Calculated properties

[r2SCAN meta-GGA] cubic boron nitride, F interstitial, charge state +1: distance from F to each of its 2nd to 3rd closest B neighbors = 2.04 Å, F–B stretching force constant for the 2nd to 3rd nearest B atoms = 7.6 eV/Å²
[HSE06 hybrid DFT] c-boron arsenide, F replacing As, off-site F, q = +1, total spin moment 1 μB (remark: from a small supercell, whose images affect the defect strongly): d(F–B) for the nearest B atom among the neighbours of F and of its original site = 1.42 Å, radial force constant for the shortest F–B contact (counting B atoms neighbouring F or its unrelaxed site) = 19.1 eV/Å², F–B distance for the 2nd to 3rd nearest B atoms among the neighbors of F and of its initial site = 2.66 Å, F–B stretching force constant for the 2nd to 3rd nearest B atoms among the neighbors of F and of its initial site = 0.1 eV/Å², F–B distance (4th nearest B among the neighbors of F and of its original site) = 2.67 Å, F–B bond-stretching force constant (4th closest B atom among the neighbours of F and of its original site) = 0.0 eV/Å²
[HSE06 hybrid DFT] cubic boron phosphide, F replacing P, neutral, F relaxed off-center (remark: from a small supercell, whose images affect the defect strongly): d(F–B) for the nearest B atom among the neighbours of F and of its original site = 1.44 Å, radial force constant for the shortest F–B contact (counting B atoms neighbouring F or its unrelaxed site) = 15.6 eV/Å², length of each of the 2nd through 4th shortest F–B contacts, counting neighbors of F and of its unrelaxed position = 2.44 Å, longitudinal spring constant between fluorine and its 2nd through 4th nearest boron atoms among the neighbors of its relaxed and initial positions = 0.1 eV/Å²